Simulation summary

InVO3 [Pnma] was studied in DFT-PBEsol, where its net spin moment equals 0.39 μB per atom.